Simulation summary

Q: What does r2SCAN meta-GGA give for amorphous B51Si49 oxide (remark: a learned potential made the glass)?
A: The static k value is 3.64.